Q: What does PBE give for A15 V3Ga (space group Pm-3n)?
A: The density of states within about 0.2 eV of the Fermi energy is 1.782 states/eV per atom, the spin polarization near the Fermi level is -5.59 %, the maximum local spin moment is 0.202 Bohr magnetons and the total energy with respect to the P63/mmc structure is -76.51 meV/atom.

Task: estimate the PBEsol result for Ni2InSb (space group Pmn21) (uniaxial strain ∥ [010]: -1%).
Answer: density of states within about 0.2 eV of the Fermi energy 0.360 states/eV per atom, energy relative to the unstrained structure 0.350 meV/atom and σ (uniaxial, tension positive) -0.736 GPa

Q: What does MS2 give for Nb2WCN2 (space group I4mm)?
A: The density of states within about 0.2 eV of the Fermi energy is 0.413 states/eV per atom.

Q: What does TPSS give for B27 titanium monosilicide (uniaxial strain ∥ [001]: +1%)?
A: The density of states within about 0.2 eV of the Fermi energy is 0.306 states/eV per atom.